DFT results

- Cu1 N3 Si2 in Cc: DFT-r2SCAN formation enthalpy -0.82 eV/atom
- (0001)-oriented Se1 Ta1 Te1 surface in P-3m1: r2SCAN+rVV10 E_vac − EF 5.06 eV
- (110)-oriented Mg9 Sb2 Te6 surface in P-42m: r2SCAN+rVV10 surface energy γ 0.46 J/m^2
- Au3 Pd1 S4 in Cmmm: DFT-r2SCAN volume 21.2 Å³ per atom